DFT results

trigonal Zr2PTe2 in P-3m1 by r2SCAN meta-GGA → phonon-limited resistivity at 300 K along the best direction 36.72 μΩ cm, ratio of the highest to the lowest resistivity by direction 21.89, phonon-limited resistivity at 77 K by Ziman's formula in r2SCAN 8.54 μΩ cm, rise of the phonon-limited resistivity with temperature at 300 K in r2SCAN 0.365 % per K, Drude lifetime of the electrons at 300 K in r2SCAN 7.8 fs, plasma energy in r2SCAN 3.42 eV
HfBeB in P63/mmc by GGA-PBEsol → phonon-limited resistivity at 300 K along the best direction 11.53 μΩ cm, ratio of the highest to the lowest resistivity by direction 1.10, phonon-limited resistivity at 77 K by Ziman's formula 1.20 μΩ cm, rise of the phonon-limited resistivity with temperature at 300 K 0.46 % per K, Drude lifetime of the electrons at 300 K 12.2 fs, plasma energy in PBEsol 5.80 eV
tetragonal Zn2AlSiP4 in I-42m by GGA-PBEsol → phonon-limited resistivity at 300 K along the best direction 35.88 μΩ cm, ratio of the highest to the lowest resistivity by direction 1.51, phonon-limited resistivity at 77 K by Ziman's formula 6.08 μΩ cm, rise of the phonon-limited resistivity with temperature at 300 K 0.38 % per K, Drude lifetime of the electrons at 300 K 11.5 fs, plasma energy in PBEsol 3.25 eV
orthorhombic BaAuGe in Imm2 by GGA-PBEsol → phonon-limited resistivity at 300 K along the best direction 34.00 μΩ cm, ratio of the highest to the lowest resistivity by direction 1.91, phonon-limited resistivity at 77 K by Ziman's formula 9.51 μΩ cm, rise of the phonon-limited resistivity with temperature at 300 K 0.346 % per K, Drude lifetime of the electrons at 300 K 17.7 fs, plasma energy in PBEsol 2.44 eV
tetragonal PbThTe in P4/nmm by GGA-PBEsol → phonon-limited resistivity at 300 K along the best direction 8.17 μΩ cm, ratio of the highest to the lowest resistivity by direction 22.84, phonon-limited resistivity at 77 K by Ziman's formula 2.48 μΩ cm, rise of the phonon-limited resistivity with temperature at 300 K 0.34 % per K, Drude lifetime of the electrons at 300 K 22.0 fs, plasma energy in PBEsol 4.30 eV
hexagonal SrPd2Ag3 in P6/mmm by GGA-PBEsol → phonon-limited resistivity at 300 K along the best direction 6.22 μΩ cm, ratio of the highest to the lowest resistivity by direction 1.18, phonon-limited resistivity at 77 K by Ziman's formula 1.43 μΩ cm, rise of the phonon-limited resistivity with temperature at 300 K 0.345 % per K, Drude lifetime of the electrons at 300 K 26.6 fs, plasma energy in PBEsol 5.15 eV
orthorhombic LiYCu2Al2 in Cmmm by GGA-PBEsol → phonon-limited resistivity at 300 K along the best direction 13.87 μΩ cm, ratio of the highest to the lowest resistivity by direction 1.74, phonon-limited resistivity at 77 K by Ziman's formula 2.70 μΩ cm, rise of the phonon-limited resistivity with temperature at 300 K 0.372 % per K, Drude lifetime of the electrons at 300 K 11.1 fs, plasma energy in PBEsol 4.94 eV
Pt2CuIn in I4/mmm by GGA-PBEsol → phonon-limited resistivity at 300 K along the best direction 2.62 μΩ cm, ratio of the highest to the lowest resistivity by direction 1.70, phonon-limited resistivity at 77 K by Ziman's formula 0.71 μΩ cm, rise of the phonon-limited resistivity with temperature at 300 K 0.35 % per K, Drude lifetime of the electrons at 300 K 28.0 fs, plasma energy in PBEsol 6.95 eV
rhombohedral Ti4SnC3 in R-3m by GGA-PBEsol → phonon-limited resistivity at 300 K along the best direction 17.91 μΩ cm, ratio of the highest to the lowest resistivity by direction 1.97, phonon-limited resistivity at 77 K by Ziman's formula 1.76 μΩ cm, rise of the phonon-limited resistivity with temperature at 300 K 0.46 % per K, Drude lifetime of the electrons at 300 K 18.2 fs, plasma energy in PBEsol 3.54 eV
LiLaSnGe in Cmcm by GGA-PBEsol → phonon-limited resistivity at 300 K along the best direction 21.58 μΩ cm, ratio of the highest to the lowest resistivity by direction 5.65, phonon-limited resistivity at 77 K by Ziman's formula 6.23 μΩ cm, rise of the phonon-limited resistivity with temperature at 300 K 0.35 % per K, Drude lifetime of the electrons at 300 K 13.6 fs, plasma energy in PBEsol 3.30 eV
tetragonal LaRhN in P4_2/mmc by GGA-PBEsol → phonon-limited resistivity at 300 K along the best direction 9.21 μΩ cm, ratio of the highest to the lowest resistivity by direction 40.05, resistivity at 300 K of a square wire 8 nm wide 11.7 μΩ cm
Nb3Sb in Pm-3n by GGA-PBEsol → phonon-limited resistivity at 300 K along the best direction 64.79 μΩ cm, ratio of the highest to the lowest resistivity by direction 1.00, resistivity at 300 K of a square wire 8 nm wide 95.1 μΩ cm
HfVSi in P4/nmm by GGA-PBEsol → phonon-limited resistivity at 300 K along the best direction 14.30 μΩ cm, ratio of the highest to the lowest resistivity by direction 2.13, phonon-limited resistivity at 77 K by Ziman's formula 1.81 μΩ cm, rise of the phonon-limited resistivity with temperature at 300 K 0.40 % per K, Drude lifetime of the electrons at 300 K 20.0 fs, plasma energy in PBEsol 3.75 eV
tetragonal ThSbTe in P4/nmm by r2SCAN meta-GGA → phonon-limited resistivity at 300 K along the best direction 20.80 μΩ cm, ratio of the highest to the lowest resistivity by direction 19.78, phonon-limited resistivity at 77 K by Ziman's formula in r2SCAN 6.18 μΩ cm, rise of the phonon-limited resistivity with temperature at 300 K in r2SCAN 0.345 % per K, Drude lifetime of the electrons at 300 K in r2SCAN 9.4 fs, plasma energy in r2SCAN 4.14 eV
LiPdH2 in P4/mmm by GGA-PBEsol → phonon-limited resistivity at 300 K along the best direction 6.46 μΩ cm, ratio of the highest to the lowest resistivity by direction 3.81, phonon-limited resistivity at 77 K by Ziman's formula 0.45 μΩ cm, rise of the phonon-limited resistivity with temperature at 300 K 0.50 % per K, Drude lifetime of the electrons at 300 K 14.0 fs, plasma energy in PBEsol 6.40 eV
LiPt2Zn in Fm-3m by GGA-PBEsol → phonon-limited resistivity at 300 K along the best direction 3.86 μΩ cm, ratio of the highest to the lowest resistivity by direction 1.00, phonon-limited resistivity at 77 K by Ziman's formula 0.75 μΩ cm, rise of the phonon-limited resistivity with temperature at 300 K 0.36 % per K, Drude lifetime of the electrons at 300 K 27.6 fs, plasma energy in PBEsol 6.77 eV